{"formula": "Sc2HfTaC4", "sg": "P2/m, no. 10", "case": "neutral point defect v_{Sc} (site 1 of 2), 32 atoms/cell", "xc": "DFT-PBEsol", "average DOS within approximately ±0.4 eV of the Fermi level [states/eV per atom]": 0.388}